Computed values

GGA-PBEsol predicts that KMg4Sb3 [R-3m] has an enthalpy of formation of -0.5 eV per atom.

r²SCAN predicts that SrBaSeTe [#160] has an enthalpy of formation of -2.2 eV per atom.

r2SCAN+D3(BJ)+SOC gives Cd$_{2}$HgMgSe$_{4}$ [#25] an enthalpy of formation of -0.8 eV per atom.

HSE predicts that CuSnAsTe [#160] has an enthalpy of formation of -0.2 eV per atom.

HSE06+D3(BJ) gives HfSnSe$_{2}$Te$_{2}$ [#12] an enthalpy of formation of -0.7 eV per atom.

HSE predicts that BeInAlSe2S2 [C2] has an enthalpy of formation of -0.9 eV per atom.

r2SCAN+rVV10 predicts that Co2NiRu5 [I4/mmm] has an enthalpy of formation of 0.2 eV per atom.

DFT-LDA gives NbMoSi4 [P4/mmm] an enthalpy of formation of -0.6 eV per atom.

SCAN predicts that Hg$_{2}$Pb$_{2}$TeSe$_{3}$ [#42] (remark: doubtful: it includes the strain energy of another functional's geometry) has an enthalpy of formation of -0.2 eV per atom.

HSE predicts that Au$_{2}$PSe$_{4}$ [#121] (remark: doubtful: it includes the strain energy of another functional's geometry) has an enthalpy of formation of 0.0 eV per atom.

PET-OMat-S (machine-learned potential) gives CaPd$_{2}$P$_{4}$ [#139] an enthalpy of formation of -0.6 eV per atom.

HSE predicts that Ba2Sr2Ti2Te7Se [P1] has an enthalpy of formation of -1.5 eV per atom.